| Formula | Symmetry | Theory | Remark | Energy of mixing from ZrN and VN in the Fm-3m structure [meV/atom] |
|---|---|---|---|---|
| ZrV3N4 | Pm-3m | r2SCAN | doubtful: the cell and its end members may not have kept one structure | 126.8 |